Computed values

crystal; space group; case; functional; ΔH_f (E_F = E_VBM + E_g/2) [eV]
chalcopyrite AgInSe2; I-42d; interstitial H, in the growth that favours it most; r²SCAN+rVV10 with HSE06 band edges; 1.25